HfSSe (C2/c, monoclinic), atomically thin sheet, 2 layers
functional: rev-vdW-DF2
ionization potential (IP): 6.0 eV